According to PBEsol, OSb2Yb4 [I4/mmm, No. 139] (remark: doubtful) has a heat of formation of -1.61 eV/atom.
At the PET-MAD-S 1.6 (machine-learned potential) level, LuRbTe2 [P63/mmc, No. 194] shows an average volume per atom of 35.9 Å^3/atom.
According to PBEsol, AgCdTiZn [P4mm, No. 99] has an average volume per atom of 16.5 Å^3/atom.
At the r2SCAN level, CoTi2 [I4/mcm, No. 140] (at the lattice parameters of Zr2Co) shows a mean density of states in a window of roughly ±0.2 eV centred on EF of 1.236 states/eV per atom.
At the r2SCAN level, As2GaIn5P4 [C2, No. 5] shows a theoretical energy gap of 0.83 eV.
At the r2SCAN level, GaO3Pb [P-31m, No. 162] shows an average volume per atom of 15.9 Å^3/atom.
At the HSE06 level, Co2NiPt [I4/mmm, No. 139] (-3% (100) biaxial strain, out-of-plane dimension fixed) shows a mean density of states in a window of roughly ±0.2 eV centred on EF of 0.439 states/eV per atom, a DOS spin polarization near EF of -54.60 %, a maximum atom-resolved spin moment of 2.248 Bohr magnetons, a strain energy per atom of 24.60 meV/atom and an average in-plane stress (tensile positive) of -11.02 GPa.
At the PBEsol level, ZrNi6Si4 [P-6m2] shows an average volume per atom of 12.0 Å^3/atom.
According to DD-r2SCANH, H3ISi [Pmn21, No. 31] (1.5 GPa) has a theoretical energy gap of 5.35 eV.
At the HSE06 level, t-HfO2 (7.5 GPa) shows a theoretical energy gap of 6.35 eV. Experimentally, HfO2 (phase not stated) has a band gap of 6.0 eV (gate oxide).
At the HSE06 level, ordered Ga0.5Al0.5N [Pmmn, No. 59] shows a theoretical minimum vertical band gap of 3.828 eV.
At the SevenNet-0 (machine-learned potential) level, CTaV [P21/m, No. 11] shows a B0 of 180 GPa.
At the CAM-B3LYP level, Cd3MgSeTe3 [R3m, No. 160] shows a theoretical minimum vertical band gap of 4.021 eV.
At the PBEsol level, BaMoO8SrW [I-4m2, No. 119] shows a B0 of 62 GPa.
At the PBEsol level, CaNiSn [P4/nmm] shows an average volume per atom of 21.8 Å^3/atom.
According to MACE-MPA-0 (machine-learned potential), Ca2GeSe4Sn [P2/m, No. 10] (-2.25% (001) biaxial strain, out-of-plane dimension fixed) has a lowest Γ-point phonon frequency excluding acoustic modes (imaginary reported as negative) of -32.34 cm⁻¹.